Relaxed structures from a DFT study of Al on Si's site near the interface of SiO2 on the polar faces of Al0.25Ga0.75N

They can include metastable forms and reference structures, such as a clean host or a free molecule. Learned potentials proposed many of the starting structures, and made any amorphous part.

A periodic cell (Al21Ga59H6N75O73Si32, charge +1), relaxed in r2SCAN:
266
Lattice="11.4786 0 0 -0.4415 11.4701 0 0.8757 -0.6175 24.9292" pbc="T T T"
N 2.31 8.817 0.444
N 8.498 7.152 0.497
N 4.633 11.045 0.59
N 9.413 4.136 0.69
N 6.25 4.876 0.748
N 3.303 5.696 0.726
N 0.168 6.427 0.705
N 5.426 7.914 0.689
N 1.044 3.377 0.848
N 10.763 9.543 0.845
N 1.895 0.401 0.861
N 10.385 1.111 0.93
N 7.236 1.886 0.867
N 4.143 2.675 0.943
N 7.794 10.306 0.852
Ga 10.301 7.693 1.229
Ga 4.101 9.281 1.215
Ga 6.804 0.066 1.35
Ga 3.755 0.829 1.308
Ga 11.165 4.682 1.337
Ga 8.042 5.385 1.258
Ga 1.928 7.015 1.264
Ga 7.228 8.496 1.306
Al 1.064 10.049 1.269
Ga 9.028 2.372 1.404
Ga 2.796 3.954 1.425
Al 5.029 6.157 1.378
Al 9.497 10.835 1.436
Al 0.606 1.639 1.451
Ga 5.92 3.152 1.494
N 8.053 5.437 3.25
N 10.291 7.71 3.214
N 4.124 9.215 3.221
N 1.118 9.973 3.194
N 6.793 0.076 3.304
N 3.743 0.843 3.284
N 0.644 1.634 3.32
N 11.188 4.679 3.288
N 5.024 6.206 3.28
N 1.989 7.002 3.256
N 7.177 8.471 3.26
N 9.463 10.782 3.313
N 8.993 2.393 3.353
N 5.926 3.193 3.41
N 2.825 3.985 3.361
Ga 1.967 0.315 3.871
Ga 10.344 1.11 3.926
Ga 4.139 2.642 3.94
Ga 1.05 3.424 3.944
Ga 9.412 4.198 3.923
Al 6.336 4.965 3.92
Al 3.28 5.738 3.904
Ga 0.182 6.473 3.869
Ga 8.534 7.212 3.893
Al 5.441 7.977 3.864
Al 2.4 8.751 3.877
Ga 10.804 9.489 3.858
Ga 7.681 10.26 3.913
Ga 4.591 11.008 3.913
Ga 7.228 1.861 3.963
N 1.959 0.336 5.821
N 6.346 4.968 5.82
N 3.255 5.751 5.81
N 5.437 8.021 5.78
N 2.426 8.736 5.807
N 10.799 9.507 5.812
N 10.341 1.106 5.866
N 7.214 1.833 5.904
N 4.135 2.645 5.883
N 1.017 3.442 5.881
N 9.466 4.21 5.878
N 0.206 6.45 5.85
N 8.549 7.242 5.854
N 7.648 10.301 5.877
N 4.621 11.003 5.882
Al 1.95 6.981 6.414
Ga 9.457 10.772 6.447
Al 6.788 0.08 6.478
Ga 3.723 0.835 6.472
Ga 0.64 1.619 6.467
Ga 9.003 2.392 6.453
Ga 5.918 3.18 6.481
Ga 2.807 3.956 6.451
Al 11.208 4.699 6.452
Ga 8.101 5.459 6.511
Ga 5.031 6.245 6.501
Ga 10.33 7.74 6.462
Ga 7.195 8.5 6.495
Al 4.163 9.251 6.45
Ga 1.081 10.026 6.456
N 11.212 4.681 8.347
N 1.955 6.959 8.315
N 6.793 0.104 8.377
N 3.702 0.887 8.425
N 0.675 1.582 8.413
N 9.007 2.386 8.378
N 5.889 3.224 8.439
N 2.837 3.921 8.395
N 10.311 7.778 8.422
N 4.207 9.23 8.364
N 1.098 10.095 8.42
N 9.473 10.766 8.388
N 8.063 5.447 8.47
N 5.084 6.247 8.502
N 7.16 8.479 8.469
Al 4.145 2.668 8.94
Ga 2.411 8.755 8.93
Al 1.989 0.372 9.049
Ga 10.342 1.1 8.979
Ga 7.234 1.908 9.018
Ga 1.06 3.391 9.025
Ga 9.446 4.169 9.014
Ga 3.296 5.693 9.034
Ga 0.165 6.473 8.955
Ga 7.694 10.282 9.003
Ga 4.587 11.04 9.027
Al 6.342 4.948 9.126
Ga 8.548 7.242 9.102
Ga 10.825 9.546 9.097
Al 5.442 8.01 9.165
N 4.1 2.731 10.784
N 2.397 8.677 10.845
N 10.325 1.123 10.882
N 9.467 4.111 10.93
N 0.187 6.512 10.89
N 7.732 10.293 10.917
N 2.015 0.422 10.974
N 7.28 1.926 10.966
N 1.002 3.329 10.98
N 3.227 5.722 11.025
N 4.571 11.033 11
N 6.344 4.926 11.082
N 8.562 7.254 11.053
N 10.875 9.603 11.105
N 5.368 8.084 11.16
Al 1.918 6.973 11.26
Ga 6.814 0.118 11.509
Ga 3.825 0.99 11.547
Ga 11.222 4.694 11.532
Al 0.582 1.548 11.558
Al 9.038 2.373 11.566
Ga 5.84 3.082 11.588
Ga 2.778 3.901 11.622
Ga 1.255 10.088 11.637
Ga 9.459 10.838 11.585
Ga 8.162 5.418 11.656
Ga 10.359 7.765 11.732
Ga 7.227 8.556 11.7
Al 3.943 9.37 11.705
Ga 5.002 6.222 11.811
O 5.068 1.944 13.014
O 2.654 9.953 12.984
O 11.761 1 13.186
H 2.733 3.785 13.16
O 7.041 0.004 13.269
O 9.354 2.163 13.251
O 11.381 5.151 13.274
H 10.491 7.879 13.271
O 8.7 5.214 13.364
O 7.576 8.953 13.45
O 5.047 5.89 13.607
O 9.154 11.054 13.697
Si 10.341 1.108 13.96
Si 7.553 10.451 14.041
Si 10.081 5.234 14.211
O 3.294 7.617 14.295
Si 5.197 2.249 14.635
O 6.377 3.391 14.731
Al 2.979 9.297 14.656
O 4.531 10.028 14.807
Si 4.105 6.339 14.862
O 3.709 2.708 15.097
O 10.05 6.577 15.15
O 2.962 5.204 15.17
O 10.155 4.02 15.257
O 10.62 1.463 15.504
O 5.607 1.015 15.569
O 7.002 10.552 15.557
O 1.135 3.225 15.691
Si 2.672 3.74 15.799
O 7.728 5.588 15.84
Si 5.407 10.895 15.813
O 1.849 9.451 15.932
Si 11.054 2.951 16.045
Si 7.092 4.073 16.034
O 4.964 6.591 16.268
Si 8.899 6.679 16.282
O 8.581 8.266 16.535
O 8.104 3.018 16.725
O 10.855 9.652 16.695
O 5.874 4.288 17.082
Si 0.91 9.358 17.212
O 4.932 10.54 17.317
O 2.971 3.801 17.36
Si 9.413 9.39 17.39
O 10.582 3.051 17.599
Si 5.529 5.786 17.602
O 9.425 6.162 17.724
O 8.546 10.736 17.675
O 0.961 7.895 17.973
Si 9.015 2.963 18.081
O 1.358 10.496 18.312
O 6.873 6.292 18.425
Si 3.106 4.607 18.735
O 4.351 5.65 18.692
O 8.817 1.591 18.887
Si 8.37 5.781 18.902
O 9.803 8.903 18.892
Si 4.891 10.993 18.866
Si 8.412 0.039 18.999
O 4.418 0.86 19.048
O 1.793 5.512 18.997
O 8.51 4.169 19.055
O 6.838 -0.062 19.218
Si 1.324 7.033 19.306
Si 1.634 -0.393 19.818
O 3.38 3.41 19.777
O 4.393 9.717 19.763
O 2.06 1.162 19.998
Si 3.551 1.826 20.039
O 2.547 7.794 20.046
Si 9.897 9.834 20.228
O 8.839 6.491 20.274
O 11.526 6.836 20.306
O 8.609 10.793 20.311
O 11.144 10.852 20.272
Si 3.231 9.095 20.714
O 2.121 10.263 20.866
Si 10.128 7.101 21.054
O 4.348 1.852 21.449
O 9.982 8.69 21.351
O 5.832 -0.271 22.077
O 3.647 8.653 22.237
Si 5.245 1.142 22.557
O 10.069 6.421 22.559
O 5.35 4.144 23.241
O 1.563 7.291 23.243
O 6.141 8.615 23.161
O 6.441 1.93 23.334
O 11.49 4.253 23.285
O 10.201 1.888 23.394
O 8.794 4.082 23.385
O 2.757 4.668 23.353
O 7.391 6.217 23.408
O 1.558 0.863 23.498
O 4.689 6.573 23.532
Si 2.706 8.361 23.542
Ga 6.026 10.351 23.535
O 8.211 -0.584 23.577
O 8.714 8.299 23.598
O 10.347 10.318 23.625
O 4.143 0.62 23.703
Ga 7.036 3.72 23.722
Ga 1.196 5.552 23.672
Si 8.949 6.712 23.686
O 2.002 9.838 23.69
Si 10.221 3.436 23.798
Si 6.151 7.214 23.84
Ga 11.292 0.564 23.868
Si 4.205 5.047 23.855
Si 2.726 -0.076 24.026
Si 8.872 9.831 24.006
H 8.087 1.237 24.771
H 1.948 2.752 24.752
H 11.582 9.019 24.753
H 5.105 2.1 24.858

A periodic cell (Al21Ga59H6N75O73Si32, charge +1), relaxed in r2SCAN:
266
Lattice="11.4786 0 0 -0.4415 11.4701 0 0.8757 -0.6175 24.9292" pbc="T T T"
N 8.498 7.168 0.5
N 2.308 8.832 0.451
N 4.628 11.066 0.588
N 9.414 4.153 0.694
N 3.3 5.713 0.735
N 0.168 6.443 0.717
N 5.426 7.931 0.696
N 6.247 4.891 0.754
N 10.766 9.563 0.843
N 1.896 0.422 0.861
N 10.384 1.128 0.931
N 7.235 1.904 0.868
N 1.046 3.394 0.854
N 7.793 10.323 0.85
N 4.146 2.695 0.954
Ga 10.301 7.712 1.231
Ga 4.101 9.302 1.214
Ga 6.801 0.084 1.344
Ga 3.756 0.85 1.313
Ga 11.165 4.697 1.344
Ga 8.04 5.4 1.257
Ga 1.929 7.032 1.272
Ga 7.228 8.513 1.307
Al 1.066 10.069 1.27
Ga 9.026 2.388 1.405
Ga 2.798 3.97 1.433
Al 5.028 6.172 1.381
Al 9.497 10.853 1.435
Al 0.605 1.656 1.454
Ga 5.922 3.169 1.503
N 10.294 7.727 3.216
N 4.127 9.233 3.224
N 1.122 9.991 3.196
N 6.797 0.093 3.301
N 3.746 0.863 3.292
N 0.646 1.652 3.324
N 11.192 4.694 3.296
N 8.057 5.454 3.251
N 5.026 6.223 3.287
N 1.992 7.018 3.267
N 7.181 8.488 3.261
N 9.467 10.799 3.312
N 8.996 2.41 3.354
N 5.929 3.21 3.421
N 2.828 4.001 3.373
Ga 1.969 0.334 3.87
Ga 10.345 1.127 3.925
Ga 4.143 2.66 3.948
Ga 1.052 3.44 3.95
Ga 9.413 4.214 3.924
Al 6.343 4.982 3.918
Al 3.283 5.755 3.91
Ga 0.182 6.489 3.87
Ga 8.538 7.229 3.892
Al 5.446 7.996 3.859
Al 2.404 8.77 3.876
Ga 10.805 9.507 3.858
Ga 7.684 10.278 3.91
Ga 4.597 11.026 3.909
Ga 7.234 1.877 3.963
N 1.967 0.351 5.823
N 6.361 4.985 5.822
N 3.262 5.764 5.829
N 5.448 8.038 5.777
N 2.435 8.751 5.81
N 10.807 9.521 5.813
N 10.35 1.121 5.867
N 7.227 1.849 5.906
N 4.144 2.663 5.903
N 1.026 3.455 5.896
N 9.474 4.224 5.88
N 0.213 6.463 5.854
N 8.557 7.257 5.855
N 7.657 10.318 5.875
N 4.632 11.018 5.882
Al 11.211 4.715 6.449
Al 1.95 7 6.409
Al 4.175 9.266 6.441
Ga 1.086 10.042 6.45
Ga 9.466 10.787 6.444
Al 6.801 0.096 6.474
Ga 3.731 0.842 6.464
Ga 0.645 1.627 6.463
Ga 9.017 2.408 6.454
Ga 5.939 3.198 6.474
Ga 2.811 3.968 6.456
Ga 8.118 5.476 6.516
Ga 5.052 6.263 6.486
Ga 10.337 7.757 6.463
Ga 7.209 8.518 6.491
N 11.22 4.69 8.348
N 1.957 6.98 8.319
N 6.809 0.121 8.374
N 3.715 0.892 8.425
N 0.685 1.59 8.421
N 9.027 2.4 8.383
N 5.914 3.241 8.44
N 2.847 3.931 8.441
N 10.324 7.785 8.422
N 4.224 9.242 8.357
N 1.108 10.113 8.418
N 9.487 10.776 8.388
N 8.083 5.458 8.48
N 5.108 6.264 8.501
N 7.175 8.492 8.465
Al 4.183 2.662 8.898
Ga 2.424 8.784 8.909
Al 2.001 0.382 9.046
Ga 10.346 1.104 8.979
Ga 7.258 1.918 9.009
Ga 1.027 3.395 8.995
Ga 9.458 4.18 9.026
Ga 3.317 5.745 8.963
Ga 0.156 6.482 8.963
Ga 7.706 10.293 8.992
Ga 4.61 11.051 9.012
Al 6.371 4.963 9.124
Ga 8.559 7.261 9.107
Ga 10.831 9.555 9.09
Al 5.465 8.031 9.152
N 4.161 2.713 10.769
N 2.422 8.691 10.826
N 10.357 1.13 10.89
N 9.511 4.12 10.946
N 0.209 6.496 10.904
N 7.747 10.301 10.91
N 2.036 0.426 10.983
N 7.313 1.935 10.964
N 1.038 3.33 11.036
N 3.254 5.744 11.031
N 4.599 11.04 10.992
N 6.378 4.94 11.097
N 8.586 7.265 11.055
N 10.895 9.599 11.095
Ga 2.809 3.921 11.195
Al 1.925 6.995 11.204
N 5.383 8.088 11.163
Ga 6.851 0.123 11.498
Ga 3.85 0.969 11.535
Al 0.599 1.527 11.579
Al 9.076 2.381 11.558
Ga 5.9 3.09 11.579
Ga 11.244 4.717 11.589
Ga 1.264 10.077 11.619
Ga 9.481 10.835 11.552
Ga 8.232 5.43 11.654
Ga 7.261 8.565 11.688
Al 3.969 9.381 11.682
Ga 5.054 6.232 11.784
Ga 10.376 7.781 11.759
O 5.067 1.97 12.996
O 2.672 9.942 12.977
O 11.771 1.027 13.222
O 7.022 0.023 13.271
O 9.352 2.165 13.254
H 10.578 7.839 13.278
O 11.534 5.142 13.367
O 8.826 5.274 13.355
O 7.544 8.956 13.454
O 4.955 5.836 13.597
O 9.143 11.048 13.683
Si 10.322 1.092 13.954
Si 7.535 10.457 14.028
Si 10.16 5.246 14.24
O 3.167 7.585 14.354
Si 5.214 2.236 14.609
H 1.877 5.482 14.566
O 6.391 3.37 14.747
Al 2.947 9.312 14.656
Si 4.087 6.379 14.826
O 4.538 9.941 14.825
O 3.71 2.787 15.002
O 2.705 5.167 14.987
O 10.123 6.546 15.232
O 10.197 3.994 15.257
O 5.511 0.982 15.547
O 10.562 1.411 15.52
O 6.989 10.572 15.549
O 1.113 3.098 15.761
Si 2.614 3.628 15.796
O 7.738 5.57 15.845
Si 5.387 10.865 15.804
O 1.815 9.488 15.924
Si 7.115 4.053 16.046
Si 10.991 2.881 16.076
O 4.829 6.441 16.275
Si 8.923 6.652 16.304
O 8.573 8.233 16.547
O 8.12 2.991 16.732
O 10.822 9.661 16.695
O 5.899 4.245 17.108
Si 0.879 9.377 17.207
O 3.058 3.974 17.255
O 4.921 10.526 17.312
Si 9.387 9.378 17.396
O 10.559 3.009 17.633
Si 5.519 5.723 17.639
O 8.503 10.711 17.689
O 9.417 6.128 17.754
O 0.942 7.902 17.955
Si 8.987 2.933 18.117
O 1.325 10.507 18.312
O 6.857 6.282 18.415
Si 3.092 4.623 18.733
O 4.37 5.623 18.759
O 8.78 1.564 18.914
O 1.769 5.512 18.943
Si 8.352 5.765 18.922
O 9.789 8.89 18.894
Si 4.86 10.967 18.865
Si 8.374 0.008 19.02
O 4.378 0.831 19.031
O 8.472 4.148 19.073
O 6.8 -0.08 19.233
Si 1.293 7.032 19.288
O 3.303 3.355 19.68
O 4.354 9.688 19.744
Si 1.604 -0.414 19.834
O 2.049 1.13 20.045
Si 3.537 1.796 20.044
O 2.532 7.757 20.028
Si 9.875 9.82 20.234
O 8.813 6.481 20.287
O 11.499 6.811 20.283
O 8.572 10.757 20.324
O 11.106 10.857 20.267
Si 3.207 9.061 20.712
O 2.074 10.204 20.859
Si 10.113 7.087 21.06
O 9.987 8.676 21.349
O 4.38 1.895 21.417
O 5.761 -0.274 22.08
O 3.635 8.614 22.22
Si 5.251 1.167 22.556
O 10.058 6.417 22.561
O 6.137 8.634 23.168
O 6.463 1.93 23.328
O 5.341 4.161 23.252
O 11.486 4.275 23.29
O 1.539 7.32 23.263
O 10.2 1.909 23.392
O 8.785 4.099 23.4
O 2.754 4.701 23.352
O 7.384 6.238 23.41
O 1.546 0.87 23.493
Si 2.708 8.37 23.548
Ga 6.018 10.377 23.517
O 8.207 -0.573 23.572
O 4.68 6.598 23.551
O 8.722 8.311 23.595
O 10.341 10.334 23.616
O 4.12 0.711 23.705
Ga 7.022 3.705 23.724
Ga 1.192 5.573 23.687
Si 8.941 6.723 23.693
O 2.049 9.868 23.678
Si 10.217 3.455 23.803
Si 6.146 7.233 23.847
Ga 11.283 0.579 23.873
Si 4.205 5.066 23.861
Si 2.734 -0.042 24.025
Si 8.868 9.845 24.004
H 8.077 1.261 24.771
H 1.952 2.771 24.757
H 11.583 9.035 24.751
H 5.102 2.118 24.868

A periodic cell (Al21Ga59H6N75O73Si32, net moment 1 μB), relaxed in r2SCAN:
266
Lattice="11.4786 0 0 -0.4415 11.4701 0 0.8757 -0.6175 24.9292" pbc="T T T"
N 2.299 8.832 0.443
N 8.49 7.166 0.499
N 4.62 11.062 0.582
N 9.405 4.15 0.684
N 6.24 4.888 0.743
N 3.293 5.71 0.723
N 0.159 6.441 0.707
N 5.419 7.929 0.689
N 1.036 3.391 0.843
N 10.757 9.562 0.838
N 7.785 10.322 0.845
N 1.886 0.419 0.852
N 10.376 1.125 0.923
N 7.228 1.9 0.861
N 4.139 2.691 0.943
Ga 10.294 7.71 1.233
Ga 4.093 9.298 1.216
Ga 6.793 0.083 1.347
Ga 3.746 0.847 1.312
Ga 11.156 4.694 1.34
Ga 8.032 5.397 1.259
Ga 1.921 7.028 1.269
Ga 7.22 8.511 1.31
Al 1.057 10.067 1.272
Ga 9.018 2.386 1.405
Ga 2.79 3.967 1.425
Al 5.021 6.169 1.376
Al 9.488 10.851 1.436
Al 0.596 1.653 1.45
Ga 5.914 3.166 1.497
N 8.047 5.449 3.245
N 10.286 7.723 3.211
N 4.118 9.228 3.218
N 1.113 9.987 3.191
N 6.787 0.09 3.298
N 3.737 0.857 3.281
N 0.637 1.647 3.314
N 8.988 2.406 3.348
N 11.182 4.691 3.284
N 5.018 6.219 3.276
N 1.983 7.015 3.255
N 7.172 8.485 3.258
N 9.457 10.796 3.308
N 5.922 3.207 3.409
N 2.819 3.998 3.358
Ga 1.96 0.331 3.873
Ga 10.338 1.125 3.929
Ga 4.134 2.656 3.944
Ga 1.043 3.437 3.946
Ga 9.406 4.211 3.927
Al 6.333 4.978 3.921
Al 3.275 5.75 3.906
Ga 0.175 6.484 3.874
Ga 8.529 7.224 3.895
Al 5.436 7.99 3.863
Al 2.394 8.764 3.878
Ga 10.796 9.503 3.861
Ga 7.675 10.276 3.915
Ga 4.586 11.024 3.913
Ga 7.224 1.875 3.966
N 1.957 0.348 5.817
N 6.349 4.98 5.817
N 3.254 5.761 5.809
N 0.205 6.456 5.848
N 5.436 8.031 5.774
N 2.425 8.744 5.804
N 10.796 9.516 5.808
N 10.341 1.118 5.864
N 7.216 1.846 5.901
N 4.135 2.656 5.882
N 1.015 3.451 5.877
N 9.466 4.22 5.875
N 8.547 7.251 5.85
N 7.646 10.314 5.872
N 4.621 11.015 5.877
Al 1.947 6.988 6.417
Al 4.164 9.261 6.443
Ga 9.456 10.785 6.449
Al 6.789 0.093 6.478
Ga 3.72 0.845 6.471
Ga 0.638 1.63 6.473
Ga 9.006 2.404 6.46
Ga 5.921 3.193 6.484
Ga 2.801 3.964 6.455
Al 11.207 4.705 6.458
Ga 8.106 5.468 6.52
Ga 5.033 6.254 6.501
Ga 10.329 7.749 6.465
Ga 7.197 8.511 6.496
Ga 1.077 10.038 6.45
N 11.218 4.678 8.346
N 1.954 6.962 8.318
N 6.796 0.116 8.371
N 3.701 0.893 8.423
N 0.679 1.592 8.416
N 9.014 2.396 8.382
N 5.896 3.236 8.439
N 2.839 3.924 8.394
N 10.313 7.779 8.416
N 4.212 9.239 8.352
N 1.098 10.104 8.409
N 9.475 10.774 8.387
N 8.073 5.45 8.476
N 5.092 6.253 8.499
N 7.163 8.486 8.462
Al 4.148 2.679 8.933
Ga 2.413 8.767 8.904
Al 1.985 0.378 9.042
Ga 10.343 1.109 8.981
Ga 7.241 1.917 9.015
Ga 1.063 3.401 9.048
Ga 9.459 4.175 9.031
Ga 3.303 5.692 9.025
Ga 0.151 6.47 8.959
Ga 7.692 10.289 8.995
Ga 4.594 11.051 9.014
Al 6.357 4.958 9.129
Ga 8.548 7.252 9.107
Ga 10.821 9.548 9.087
Al 5.448 8.019 9.152
N 4.134 2.721 10.773
N 2.405 8.687 10.818
N 10.34 1.125 10.889
N 9.493 4.119 10.95
N 0.197 6.494 10.896
N 7.731 10.297 10.91
N 2.014 0.412 10.972
N 7.301 1.93 10.964
N 1.026 3.324 11.011
N 3.245 5.727 11.022
N 4.58 11.038 10.991
N 6.366 4.938 11.094
N 8.575 7.257 11.051
N 10.881 9.59 11.086
Al 1.926 6.975 11.18
N 5.373 8.088 11.154
Ga 6.831 0.124 11.501
Ga 3.826 0.988 11.501
Ga 9.472 10.83 11.536
Al 0.592 1.545 11.567
Al 9.062 2.378 11.556
Ga 5.862 3.084 11.564
Ga 11.254 4.695 11.569
Ga 1.253 10.07 11.609
Ga 2.806 3.882 11.677
Ga 8.213 5.422 11.658
Ga 10.371 7.767 11.748
Ga 7.247 8.554 11.681
Al 3.954 9.374 11.667
Ga 5.016 6.219 11.77
O 5.102 1.966 13.014
O 2.663 9.915 12.977
O 11.76 1.022 13.209
O 7.016 -0.006 13.272
O 9.336 2.157 13.255
H 10.562 7.843 13.268
O 11.507 5.148 13.35
O 8.796 5.274 13.369
O 7.553 8.936 13.449
O 4.998 5.901 13.61
O 9.142 11.04 13.688
Si 10.318 1.088 13.944
Si 7.543 10.437 14.02
Si 10.146 5.249 14.228
O 3.171 7.591 14.42
H 1.962 5.425 14.487
Si 5.241 2.234 14.617
Al 2.943 9.319 14.66
O 6.399 3.388 14.768
Si 4.115 6.392 14.844
O 4.524 9.967 14.845
O 2.747 5.169 15.015
O 3.744 2.748 15.068
O 10.116 6.548 15.23
O 10.199 4.002 15.257
O 10.569 1.416 15.511
O 7.003 10.541 15.547
O 5.578 0.992 15.565
O 1.129 3.103 15.75
Si 2.636 3.623 15.794
Si 5.41 10.87 15.807
O 7.74 5.571 15.878
O 1.805 9.513 15.927
Si 11.007 2.886 16.058
Si 7.122 4.052 16.067
O 4.86 6.437 16.299
Si 8.929 6.654 16.311
O 8.572 8.233 16.562
O 8.134 2.989 16.745
O 10.812 9.674 16.707
O 5.918 4.235 17.147
Si 0.873 9.391 17.207
O 3.048 3.977 17.266
O 4.958 10.533 17.325
Si 9.378 9.383 17.405
O 10.582 3.008 17.623
Si 5.535 5.718 17.658
O 8.487 10.71 17.706
O 9.433 6.14 17.764
O 0.939 7.918 17.961
Si 9.016 2.934 18.117
O 1.317 10.518 18.318
O 6.871 6.277 18.445
Si 3.096 4.631 18.736
O 4.379 5.623 18.774
O 8.815 1.568 18.925
Si 8.371 5.764 18.93
O 9.787 8.899 18.904
Si 4.872 10.986 18.869
Si 8.377 0.021 19.034
O 4.371 0.839 19.025
O 1.777 5.528 18.953
O 8.508 4.148 19.08
O 6.802 -0.037 19.259
Si 1.301 7.048 19.29
O 3.299 3.366 19.692
Si 1.603 -0.403 19.837
O 4.367 9.706 19.752
O 2.044 1.142 20.046
Si 3.534 1.805 20.041
O 2.54 7.779 20.023
Si 9.876 9.826 20.243
O 8.829 6.479 20.299
O 11.512 6.825 20.295
O 8.572 10.762 20.338
O 11.107 10.863 20.281
Si 3.216 9.078 20.713
O 2.083 10.222 20.86
Si 10.125 7.093 21.07
O 4.381 1.893 21.412
O 9.992 8.681 21.358
O 5.757 -0.279 22.082
O 3.635 8.624 22.222
Si 5.246 1.162 22.553
O 10.066 6.423 22.572
O 5.337 4.162 23.239
O 1.54 7.317 23.249
O 6.138 8.631 23.158
O 6.457 1.928 23.323
O 11.481 4.271 23.28
O 2.749 4.702 23.338
O 10.197 1.908 23.378
O 8.778 4.093 23.384
O 7.383 6.238 23.404
O 1.537 0.867 23.482
O 4.678 6.597 23.54
Si 2.702 8.371 23.545
Ga 6.01 10.372 23.521
O 8.199 -0.575 23.564
O 8.718 8.312 23.591
O 10.331 10.335 23.608
O 4.109 0.707 23.695
Ga 7.016 3.705 23.721
Ga 1.186 5.571 23.681
Si 8.939 6.724 23.695
O 2.035 9.866 23.667
Si 10.21 3.453 23.796
Si 6.143 7.232 23.842
Ga 11.275 0.579 23.871
Si 4.2 5.066 23.852
Si 2.723 -0.045 24.019
Si 8.86 9.845 24.002
H 1.941 2.766 24.746
H 11.574 9.033 24.746
H 8.071 1.255 24.764
H 5.096 2.112 24.858
